Simulation summary

Task: estimate the DFT-PBE result for monoclinic PtPdSi2(010) (P21/m) (film thickness 7.2 Å).
Answer: electronic density of states near the Fermi level (within about 0.2 eV) 0.367 states/eV per atom

Task: estimate the DFT-PBE result for a (100) film of NiGe (thickness ~8 Å, Si replacing the outermost Ge atoms).
Answer: electronic density of states near the Fermi level (within about 0.2 eV) 0.538 states/eV per atom

Q: What does DFT-PBEsol give for the (001) surface of Ti2GeSi3 (P2/c) (8.6 Å film)?
A: The electronic density of states near the Fermi level (within about 0.2 eV) is 0.677 states/eV per atom.

Q: What does DFT-PBE give for rhombohedral ordered Si0.5Ge0.25Sn0.25 (R3m) (remark: doubtful)?
A: The electronic density of states near the Fermi level (within about 0.2 eV) is 0.058 states/eV per atom.

Q: What does DFT-PBEsol give for hexagonal CoCu(10-10) (P63/mmc) (film thickness 8.5 Å) (remark: doubtful: the average over energy may be far from the value at the Fermi level itself, and can even change the other way)?
A: The electronic density of states near the Fermi level (within about 0.2 eV) is 0.940 states/eV per atom and the spin polarization near E_F is -61.83 %.

Task: estimate the DFT-r2SCAN result for orthorhombic PdNiGeSi (Pmc21).
Answer: electronic density of states near the Fermi level (within about 0.2 eV) 0.254 states/eV per atom

Q: What does DFT (LDA) give for the (001) surface of Ta2NbGe6 (C222) (13.6 Å film)?
A: The electronic density of states near the Fermi level (within about 0.2 eV) is 0.650 states/eV per atom.

Task: estimate the DFT-PBE result for cubic MnPtSb(110) (F-43m) (film thickness 4.3 Å).
Answer: electronic density of states near the Fermi level (within about 0.2 eV) 0.699 states/eV per atom, spin polarization near E_F 44.16 % and highest spin magnetic moment among all atomic sites 4.432 μB

Task: estimate the DFT-r2SCAN result for cubic GaTa4Se8(001) (F-43m) (film thickness 10.3 Å).
Answer: electronic density of states near the Fermi level (within about 0.2 eV) 0.352 states/eV per atom

Task: estimate the DFT-PBEsol result for cubic VNiSi(110) (F-43m) (film thickness 7.7 Å) (remark: doubtful).
Answer: electronic density of states near the Fermi level (within about 0.2 eV) 0.575 states/eV per atom

Q: What does WC give for ScH2Cl (P6/mmm)?
A: The electronic density of states near the Fermi level (within about 0.2 eV) is 0.089 states/eV per atom.

Q: What does rSCAN give for the (010) surface of Pt2GeSi (Pmn21) (11.6 Å film)?
A: The electronic density of states near the Fermi level (within about 0.2 eV) is 0.277 states/eV per atom.

Task: estimate the vdW-DF-cx result for tetragonal Co2ZrSi2 (I4/mmm).
Answer: electronic density of states near the Fermi level (within about 0.2 eV) 0.508 states/eV per atom

Task: estimate the DFT (LDA) result for hexagonal BaAu2(11-20) (P6/mmm) (film thickness 12.0 Å) (remark: doubtful).
Answer: electronic density of states near the Fermi level (within about 0.2 eV) 0.262 states/eV per atom

Task: estimate the DFT-PBE result for hcp Al(10-10) (film thickness 7.4 Å).
Answer: electronic density of states near the Fermi level (within about 0.2 eV) 0.420 states/eV per atom

Task: estimate the DFT-r2SCAN result for a (110) film of Fe (thickness ~11 Å, Ir replacing the outermost Fe atoms) (remark: doubtful).
Answer: electronic density of states near the Fermi level (within about 0.2 eV) 0.925 states/eV per atom and highest spin magnetic moment among all atomic sites 2.597 μB